Simulation summary

Q: What does r2SCAN+rVV10 give for an O vacancy with 2 N in place of 2 O beside it near the interface of amorphous Al2O3 on monolayer MoS2 (distance from interface 1 into the amorphous Al2O3: 1.5 Å) (remark: one site in one model; includes a wider rearrangement of the stack; its depth differs with its charge; the same calculation in HSE06 missed its lab check)?
A: The +3/+1 transition energy above the valence-band top of single-layer MoS2 is 0.23 eV.

Task: estimate the HISS result for a complex of one oxygen vacancy and 2 hydrogen atoms near the interface of amorphous SiO2 on single-layer MoS2 (distance from interface 1 into the amorphous SiO2: 1.8 Å) (remark: one site in one model; one charge is only metastable; the passivant doesn't stay bonded at the defect; includes a wider rearrangement of the stack; an unsure charge correction; the same calculation in HSE06 missed its lab check).
Answer: +4/+2 transition energy above the valence-band top of single-layer MoS2 -0.29 eV and +4/0 transition energy above the valence-band top of single-layer MoS2 -0.67 eV